Computed values

Calculations on an In atom (neighbours O at 2.06, 2.07, 2.17, 2.21 and 2.49 Å; nearest metal Zn at 3.09 Å; 2.6 Å from the defect) at an O vacancy (charge +1; the missing O was bonded to 2 In, 1 Ga and 1 Zn; nearest metals Ga at 1.5 Å, Zn at 2.0 Å, In at 2.1 Å, In at 2.6 Å and Zn at 3.3 Å) in amorphous InGaZnO4 cooled from the melt at 3 K/ps with r²SCAN (remark: a learned potential made the glass; this form is never the stable one in HSE06) yield a net s spin on the atom (in its PAW sphere) of 0.002 electrons, a net p spin on the atom (in its PAW sphere) of 0.000 electrons and a net d spin on the atom (in its PAW sphere) of 0.001 electrons.